First-principles data

a free pair of neutral strontium and niobium atoms (head-on approach along the lowest potential curve found, at the stated c.m. energy) was studied in scalar-relativistic ωB97M-V (remark: not checked against measurements), where its turning-point distance for a collision energy of 1 eV equals 2.226 Å, its turning-point distance for a collision energy of 3 eV equals 1.987 Å, its turning-point distance for a collision energy of 10 eV equals 1.712 Å, its turning-point distance for a collision energy of 30 eV equals 1.457 Å, its turning-point distance for a collision energy of 100 eV equals 1.167 Å and its turning-point distance for a collision energy of 300 eV equals 0.909 Å.

a free pair of neutral ruthenium and cesium atoms (head-on approach along the lowest potential curve found, at the stated c.m. energy) was studied in scalar-relativistic Hartree-Fock (remark: not checked against measurements), where its turning-point distance for a collision energy of 3000 eV equals 0.519 Å.

Within scalar-relativistic MP2, a free pair of neutral sodium and vanadium atoms (head-on approach along the lowest potential curve found, at the stated c.m. energy) (remark: not checked against measurements; less sure, as one determinant describes the pair poorly) is found to have a turning-point distance for a collision energy of 1 eV of 2.017 Å and a turning-point distance for a collision energy of 3 eV of 1.745 Å.

an isolated pair of neutral Cl and Ge atoms (lowest electronic state found, head-on collision, by centre-of-mass energy) was studied in scalar-relativistic ωB97M-V (remark: not checked against measurements), where its turning-point distance for a collision energy of 1 eV equals 1.633 Å, its turning-point distance for a collision energy of 3 eV equals 1.571 Å, its turning-point distance for a collision energy of 10 eV equals 1.435 Å, its turning-point distance for a collision energy of 30 eV equals 1.240 Å, its turning-point distance for a collision energy of 100 eV equals 0.968 Å and its turning-point distance for a collision energy of 300 eV equals 0.722 Å.